Computed values

Crystal  Space group  Method  Result
MgBeMnO4  Pnma, orthorhombic  r2SCAN+U  volume 9.2 Å³ per atom
Co2IrAs3S3  P21, monoclinic  HSE06 hybrid DFT  computed electronic band gap 1.51 eV
Rb2PdBiAs  Ama2, orthorhombic  HSE06 hybrid DFT  computed electronic band gap 1.33 eV
KBaSb  P63/mmc, hexagonal  optB86b-vdW  calculated density 4.37 g cm⁻³; E_hull (compound itself excluded from the hull) -73 meV/atom